Computed values

Task: estimate the DFT (r2SCAN) result for LiCu$_5$Al$_3$ intermetallic (P$\bar{6}$2m, No. 189).
Answer: net magnetization 0.00 μB/atom

Q: What does r²SCAN+rVV10 give for SiOI$_2$ (C2, No. 5)?
A: The net magnetization is 0.00 μB/atom.

Q: What does r²SCAN+rVV10 give for magnesium metaniobate (R3, No. 146)?
A: The net magnetization is 0.00 μB/atom.

Q: What does r²SCAN+rVV10 give for alpha-quartz germanium(IV) oxide?
A: The net magnetization is 0.00 μB/atom.

Q: What does r²SCAN+rVV10 give for PdPt3S4 (P42/m)?
A: The net magnetization is 0.00 μB/atom.

Task: estimate the r²SCAN+rVV10 result for CsZnH$_3$ (cesium zinc hydride) (Immm, No. 71).
Answer: net magnetization 0.00 μB/atom

Q: What does r²SCAN+rVV10 give for Y6WO12 (R-3)?
A: The net magnetization is 0.00 μB/atom.

Task: estimate the DFT (PBEsol) result for nickel digermanide (Cmce, No. 64).
Answer: net magnetization 0.00 μB/atom